Al₆Cu₅Ni (space group Cmmm, No. 65) was studied in PET-OMat-S (machine-learned potential), where its cell volume per atom equals 13.0 A^3/atom.